With PBE0@PBE, we obtain for orthorhombic PbSe in Cmcm, #63 a theoretical smallest direct gap of 1.716 eV. Experiment gives PbSe (rocksalt, Fm-3m) a smallest direct gap of 0.29 eV (300 K). Calculations on a slab model of the (010) surface of HfTiSi2 (about 10 Å thick, orientation given in the ordered crystal's axes, with tantalum in place of the outermost hafnium) with GGA-PBE yield a work function of 4.27 eV. Calculations on orthorhombic La4O2Se3S in Pmc21, #26 with GGA-PBEsol yield a theoretical band gap of 1.72 eV. Calculations on the (100) surface of Ti2SiGe3 in C2 (4.3 Å film) with r2SCAN meta-GGA (remark: doubtful: it includes the strain energy of another functional's geometry) yield a surface energy of 1.23 J/m2. Calculations on neutral Zn_i in monoclinic MgHg2Zn3S6 in Cm, #8 (24-atom simulation cell) with PBE+D3(BJ) yield a theoretical widest gap near the Fermi level of 0.825 eV and a theoretical gap between filled and empty levels of 0.825 eV. Calculations on the (11-20) surface plane of trigonal Zn3STe2 in P3m1, #156 (film 4.1 angstroms in thickness) with MACE-MPA-0 (machine-learned potential) yield a surface energy of 0.14 J/m2. With GGA-PBE, we obtain for neutral Vac_Si (site 1 of 2) in monoclinic GeSi2N4 in P21/m, #11 (vs. pure elements, 28 atoms/cell) a formation energy of 11.27 eV. With r2SCAN meta-GGA, we obtain for Zn_Al (site 1 of 2) in C14 ZrAl2 (substituted fraction x = 1/24) a lattice constant a of 5.269 Å, a lattice constant c of 8.739 Å, a mean distance from the doped site to its 6 nearest neighbours of 2.609 Å and a change in volume per atom of -0.304 %. Calculations on orthorhombic In3GaPSb3 in Pmm2, #25 with GGA-PBEsol yield a theoretical gap between filled and empty levels of 0.000 eV. Calculations on monoclinic InAlPAs in Cc, #9 with SevenNet-l3i5+D3(BJ) (machine-learned potential) yield a volume of 24.1 Å³/atom. Calculations on neutral Si_Ge (site 1 of 2) in tetragonal Ge5SiN8 in I-4, #82 (vs. pure elements, 28 atoms/cell) with DFT-LDA yield a formation energy of -2.39 eV. With GGA-PBE, we obtain for Cl_S (site 1 of 7) in trigonal W4S7Se in P3m1, #156 (substituted fraction x = 1/28) (remark: doubtful: it includes the strain energy of another functional's geometry) a substitution energy of 1.67 eV.